Calculated properties

Calculations on the Ni-Zn-Sn compound Ni₉ZnSn₂ (P4/mmm, No. 123) with r2SCAN yield a formation energy per atom of -0.11 eV atom⁻¹.

Calculations on C₅H₈F₄N₂O (C2/c, No. 15) with TM (remark: doubtful: it includes the strain energy of another functional's geometry) yield a formation energy per atom of -0.26 eV atom⁻¹.

With PBEsol, we obtain for Hf2FeCo (P4/mmm) a formation energy per atom of -0.39 eV atom⁻¹.

Calculations on the Mn-Co-Al-Ga compound MnCo₃Al₂Ga₂ (P4mm, No. 99) with PBEsol yield a formation energy per atom of -0.42 eV atom⁻¹.

Calculations on the Ta-Pd compound TaPd (R3̄m, No. 166) with RPA@r2SCAN yield a formation energy per atom of -0.14 eV atom⁻¹.

Calculations on the Y-Pd-Mn-In compound Y₂PdMn₃In₄ (P4̄m2, No. 115) with HSE06 yield a formation energy per atom of -0.30 eV atom⁻¹.

Calculations on Y5S6 (C2/m) with LDA (remark: doubtful: it includes the strain energy of another functional's geometry) yield a formation energy per atom of -2.29 eV atom⁻¹.

With SevenNet-0 (machine-learned potential), we obtain for SrAu₂GeS₂Se₂ (P2₁2₁2, No. 18) (P21212 order with 54% unlike pairs) a formation energy per atom of -0.69 eV atom⁻¹.

With vdW-DF2, we obtain for C₄N₅Se₃ (P1̄, No. 2) (remark: doubtful: it includes the strain energy of another functional's geometry) a formation energy per atom of 0.54 eV atom⁻¹.

Calculations on Cu3AgSn2S4Se2 (P1) with LDA (remark: doubtful: it includes the strain energy of another functional's geometry) yield a formation energy per atom of -0.29 eV atom⁻¹.

Calculations on Ni5Ag4 (I4/mmm) with OFR2 (remark: doubtful: it includes the strain energy of another functional's geometry) yield a formation energy per atom of 0.25 eV atom⁻¹.

Calculations on the Zr-Co-Ni compound Zr₄CoNi (I422, No. 97) with PET-OMat-S (machine-learned potential) yield a formation energy per atom of -0.29 eV atom⁻¹.

Calculations on GaBPAs (Pmm2, No. 25) with WC yield a formation energy per atom of -0.08 eV atom⁻¹.

With HSE06+D3(BJ), we obtain for Nb₂Pt₂Se₅Te₃ (P3m1, No. 156) (remark: doubtful: it includes the strain energy of another functional's geometry) a formation energy per atom of -0.54 eV atom⁻¹.

With PBEsol, we obtain for Ca2IrO4 (P4/mmm) a formation energy per atom of -1.95 eV atom⁻¹.

With r2SCAN, we obtain for RuIr6Ag3 (P3m1) a formation energy per atom of 0.16 eV atom⁻¹.

With AM05, we obtain for Ir₆Ge₂Si (P6̄2m, No. 189) (remark: doubtful: it includes the strain energy of another functional's geometry) a formation energy per atom of -0.11 eV atom⁻¹.

Calculations on Sc₂SiS (R3̄m, No. 166) with PBEsol yield a formation energy per atom of -1.34 eV atom⁻¹.

With PBEsol, we obtain for ScMnSi (P4/nmm) a formation energy per atom of -0.66 eV atom⁻¹.

Calculations on La₂PdPtGe₂N₂ (P4̄m2, No. 115) with HSE06 (remark: doubtful: it includes the strain energy of another functional's geometry) yield a formation energy per atom of -1.06 eV atom⁻¹.

Calculations on the Hf-Zr-In-Bi compound Hf₄Zr₂InBi₂ (Amm2, No. 38) with SCAN+rVV10 yield a formation energy per atom of -0.32 eV atom⁻¹.

Calculations on zirconium tungsten oxide (ZrW₃O₈) (Cm, No. 8) with PBEsol yield a formation energy per atom of -2.14 eV atom⁻¹.

Calculations on barium silver manganese sulfide (BaAg₂MnS₄) (I222, No. 23) with WC (remark: doubtful: it includes the strain energy of another functional's geometry) yield a formation energy per atom of -0.73 eV atom⁻¹.

Calculations on the Mn-Co-Pd compound MnCo₂Pd₈ (C2/m, No. 12) with MACE-MPA-0 (machine-learned potential) yield a formation energy per atom of -0.06 eV atom⁻¹.

Calculations on the Sr-Pd compound Sr₅Pd (P4/mmm, No. 123) with LDA yield a formation energy per atom of -0.21 eV atom⁻¹.

Calculations on the Mg-La-Sn compound Mg₂La₃Sn (Cmmm, No. 65) with r2SCAN yield a formation energy per atom of -0.40 eV atom⁻¹.

With PBEsol, we obtain for Mg4Pd3Cd (R-3m) a formation energy per atom of -0.55 eV atom⁻¹.

Calculations on strontium gold germanide (SrAuGe₃) (I4mm, No. 107) with LDA yield a formation energy per atom of -0.48 eV atom⁻¹.

Calculations on lanthanum ruthenium boride (LaRu₁₂B₆) (R3̄m, No. 166) with OFR2 (remark: doubtful: it includes the strain energy of another functional's geometry) yield a formation energy per atom of -0.25 eV atom⁻¹.

Calculations on Ga₄BP₅ (R3m, No. 160) with PBEsol yield a formation energy per atom of -0.26 eV atom⁻¹.

Calculations on tin lead cadmium selenide (Sn₄PbCdSe₆) (C2/m, No. 12) with PBEsol yield a formation energy per atom of -0.46 eV atom⁻¹.

Calculations on magnesium zinc phosphide (Mg₂ZnP₂) (Ibam, No. 72) with HSE06 (remark: doubtful: it includes the strain energy of another functional's geometry) yield a formation energy per atom of -0.51 eV atom⁻¹.